First-principles data

Compound; System; Theory; Vacuum-aligned HOMO level of the starting slab [eV]; Slab LUMO energy vs. vacuum before the reaction step [eV]; Position of the slab's highest occupied electronic level after the step and loss of any gaseous product (vacuum level set to zero) [eV]; Position of the slab's lowest empty electronic level after the step and loss of any gaseous product (vacuum level set to zero) [eV]
α-cristobalite SiO2(101) with 4.9 Cl per nm²; "etch step (*O)SiCl3 + HCl(g) + H2O(g) → *OH + H2O(g) + SiCl4(g) (HCl breaking the last Si-O back bond, with H2O as the proton's relay; once the site has reacted with 2 HCl), 1.63 nm² cell"; r2SCAN+rVV10; -8.27; -1.70; -8.52; -1.75